{"formula": "FeAs4", "sg": "C2/m", "xc": "OFR2", "remark": "doubtful: the gap is so narrow that the bands may be crossed or inverted", "theoretical smallest direct gap [eV]": 0.176}